{"formula": "2D heterostructure BiOI/GeI2", "xc": "HSE06 with a spin-orbit shift", "calculated bandgap of GeI2 [eV]": 2.665, "calculated bandgap of BiOI [eV]": 1.938}
{"formula": "CuCoZrS4", "sg": "Imma, No. 74", "case": "electron carriers", "xc": "HSE06 + SOC", "S at carrier concentration 1e+18 cm⁻³ and T = 300 K [μV/K]": -382, "S at carrier concentration 1e+19 cm⁻³ and T = 300 K [μV/K]": -203, "S at carrier concentration 1e+20 cm⁻³ and T = 300 K [μV/K]": -111, "S at carrier concentration 1e+21 cm⁻³ and T = 300 K [μV/K]": -55}
{"formula": "Hf2AgAu", "sg": "Pmma, No. 51", "case": "197Au Mössbauer parameters", "xc": "DFT (r2SCAN)", "Au quadrupole splitting [mm/s]": -1.70, "electric field gradient Vzz at Au [×10²¹ V/m²]": -15.8, "electric field gradient asymmetry η at the gold nucleus": 0.31}
{"formula": "Na8Ga2O7", "sg": "P21/c", "case": "Co on Ga's site, site 4e at 0.19 0.72 0.15, in the growth that favours it most", "xc": "r²SCAN with HSE06 band edges", "E_form (EF at midgap) [eV]": 0.09}
{"formula": "amorphous Al0.8Ga0.2O1.5 in contact with GaN", "xc": "DFT (r2SCAN)", "remark": "a learned potential made the glass", "density of the insulating layer [g/cm^3]": 3.468, "insulator ε∞": 2.853}
{"formula": "MnFe5Rh6", "sg": "Cmmm, No. 65", "xc": "r²SCAN + SOC", "μ_orb of Mn (spins ∥ b) [μ_B]": 0.016, "Mn orbital magnetic moment (spin quantization axis along c) [μ_B]": 0.017}
{"formula": "La2PtGe3", "sg": "Pmm2, No. 25", "xc": "DFT (r2SCAN)", "elastic constant C12 [GPa]": 43.7, "elastic constant C22 [GPa]": 160, "elastic constant C23 [GPa]": 78.6}
{"formula": "LaAuS2", "sg": "Pnnm, No. 58", "xc": "GW (G0W0@r²SCAN)", "calculated minimum direct energy gap [eV]": 2.75, "calculated electronic band gap Eg with SOC included [eV]": 2.45, "calculated Eg^dir (with SOC) [eV]": 2.45}